First-principles data

## wurtzite GaN [P63mc], Mn on Ga's site next to interstitial F, charge +2, spin 1/2, about Cs symmetry, nucleus: F with 2 Ga at 1.91 Å and 1 N at 2.04 Å, part of the defect, 3.1 Å from the atom with the most spin
r²SCAN on HSE06 geometries results
remark: may be spin-contaminated; in a test radical the isotropic part was over 25% off the all-electron value
isotropic ¹⁹F hyperfine coupling a: -204 MHz
axial ¹⁹F hyperfine coupling b (A∥ = a + 2b): -75.0 MHz

## m-ZrO₂, F–Ga defect pair (F_O–Ga_Zr), charge -1, spin 1/2, on the O site with 3 Zr at a mean 2.09 Å, about C1 symmetry, nucleus: F with 2 Zr at 2.09 to 2.21 Å, part of the defect, 2.43 Å from the atom with the most spin
DD-PBE0 on HSE06 geometries results
remark: this charge is never the stable one
isotropic ¹⁹F hyperfine coupling a: 446 MHz
axial ¹⁹F hyperfine coupling b (A∥ = a + 2b): 32.7 MHz
net spin on the atom (in its Voronoi cell): 0.046 electrons

## zircon-type HfSiO₄, F–H defect pair (F_O–Hᵢ), charge -1, spin 1/2, about C1 symmetry, nucleus: F with 1 Si at 1.98 Å, 1 H at 2.03 Å and 2 Hf at 2.25 to 2.26 Å, part of the defect, 2.26 Å from the atom with the most spin
r²SCAN on HSE06 geometries results
remark: this charge is never the stable one; in a test radical the isotropic part was over 25% off the all-electron value
isotropic ¹⁹F hyperfine coupling a: 20.4 MHz
axial ¹⁹F hyperfine coupling b (A∥ = a + 2b): 21.8 MHz

## antiferrodistortive SrTiO₃, Al–F defect pair (Al_Ti–F_O), charge +1, spin 1/2, on the O site with 4 Sr and 2 Ti at a mean 2.49 Å, about C1 symmetry, nucleus: F with 1 Al at 2.00 Å, 1 Ti at 2.20 Å and 2 Sr at 2.64 to 2.72 Å, part of the defect, 2.64 Å from the atom with the most spin
r²SCAN on HSE06 geometries results
remark: some of the distortion may be the host's own; in a test radical the isotropic part was over 25% off the all-electron value
isotropic ¹⁹F hyperfine coupling a: -17.6 MHz
axial ¹⁹F hyperfine coupling b (A∥ = a + 2b): 0.67 MHz

## diamond-cubic Ge [Fd-3m], vacancy of Ge next to interstitial F, at the measured lattice, charge -1, spin 1, about Cs symmetry, nucleus: F with 1 Ge at 1.81 Å, part of the defect, 2.73 Å from the atom with the most spin
PBEsol on HSE06 geometries results
remark: the ground state is unsure; probably depends on the cell's size; not a gapped ground state in this method; in a test radical the isotropic part was over 25% off the all-electron value
isotropic ¹⁹F hyperfine coupling a: 45.2 MHz
axial ¹⁹F hyperfine coupling b (A∥ = a + 2b): -6.18 MHz

## MgO, F–Ti defect pair (F_O–Ti_Mg), charge 0, spin 3/2, about Cs symmetry, nucleus: F with 3 Mg at 2.00 to 2.04 Å and 1 Ti at 2.28 Å, part of the defect, 2.28 Å from the atom with the most spin
PBEsol on HSE06 geometries results
remark: in a test radical the isotropic part was over 25% off the all-electron value
isotropic ¹⁹F hyperfine coupling a: 210 MHz
axial ¹⁹F hyperfine coupling b (A∥ = a + 2b): -11.8 MHz

## theta-Al2O3 [C2/m], F on O's site next to N on O's site, charge -1, spin 1/2, on the O site with 3 Al at a mean 1.83 Å and the O site with 4 Al at a mean 1.93 Å, about C1 symmetry, nucleus: F with 2 Al at 1.82 to 1.89 Å, part of the defect, 1.82 Å from the atom with the most spin
DD-PBE0 on HSE06 geometries results
remark: this charge is never the stable one
isotropic ¹⁹F hyperfine coupling a: 988 MHz
axial ¹⁹F hyperfine coupling b (A∥ = a + 2b): 55.6 MHz
net spin on the atom (in its Voronoi cell): 0.082 electrons

## 4H-SiC [P6₃mc, hexagonal], Al–F defect pair (Al_Si–F_C), 4H polytype, charge +1, spin 1/2, on the hexagonal site of Si and the quasi-cubic site of C, about Cs symmetry, nucleus: F with 1 Si at 1.77 Å and 1 Al at 1.95 Å, part of the defect, 2.48 Å from the atom with the most spin
hybrid DFT (HSE06) results
remark: this charge is never the stable one; in a test radical the isotropic part was over 25% off the all-electron value
isotropic ¹⁹F hyperfine coupling a: 1688 MHz
axial ¹⁹F hyperfine coupling b (A∥ = a + 2b): 66.4 MHz

## ZrSiO₄ [I4₁/amd, tetragonal], F replacing O (F_O), charge 0, spin 1/2, about Cs symmetry, nucleus: F with 1 Si at 1.65 Å and 1 Zr at 2.28 Å, part of the defect, 2.83 Å from the atom with the most spin
DD-PBE0 on HSE06 geometries results
remark: this charge is never the stable one
isotropic ¹⁹F hyperfine coupling a: 535 MHz
axial ¹⁹F hyperfine coupling b (A∥ = a + 2b): 28.1 MHz
net spin on the atom (in its Voronoi cell): 0.058 electrons

## hexagonal La₂O₃, Al–F defect pair (Al_La–F_O), charge 0, spin 1/2, on the O site with 6 La at a mean 2.73 Å, about C1 symmetry, nucleus: F with 5 La at 2.56 to 2.91 Å and 1 O at 2.94 Å, part of the defect, 2.72 Å from the atom with the most spin
PBEsol on HSE06 geometries results
remark: the cell is far too small for this state; in a test radical the isotropic part was over 25% off the all-electron value
isotropic ¹⁹F hyperfine coupling a: 7.57 MHz
axial ¹⁹F hyperfine coupling b (A∥ = a + 2b): 0.40 MHz